Calculated properties

| formula | case | method | remark | result |
|---|---|---|---|---|
| protonolysis channel of the gas-phase ReF₆ + (CH₃)₃CNH₂ reaction leading to Re((CH₃)₃CNH)F₅ + HF | - | ωB97M-V//ωB97X-D3(BJ) | this method missed its lab check on transition metals' reaction enthalpies; strong spin-orbit coupling is left out | ΔrH(298 K) -54.2 kJ mol⁻¹; reaction Gibbs free energy (T = 100 °C, p = 1 bar) -43.8 kJ mol⁻¹; reaction Gibbs free energy (T = 200 °C, p = 1 bar) -40.7 kJ mol⁻¹; reaction Gibbs free energy (T = 300 °C, p = 1 bar) -37.7 kJ mol⁻¹; reaction Gibbs free energy (T = 400 °C, p = 1 bar) -34.7 kJ mol⁻¹ |
| polar Pca2₁ phase of ZrO₂ with 3.12 cat.% Zn and compensating vacancies on 1.56% of O sites | (111) film at +2% biaxial strain, one quasi-random Zr31ZnO63 cell, uniform polarization reversal with the polar and spacer layers swapping roles | LDA | not checked against measurements | energy barrier for polarization reversal 24.9 meV per formula unit; ΔE between final and initial polarization states, E_final − E_initial, with dopants kept on their original sites 13.4 meV per formula unit; half the switched polarization along c 46.2 μC/cm² |